DFT results

Ga4Al2AsP5 (Cm); GFN1-xTB (tight binding); formation energy referenced to the Cmc21 phases of Ga2AlP3 and Ga2AlAs3: -10.97 meV atom⁻¹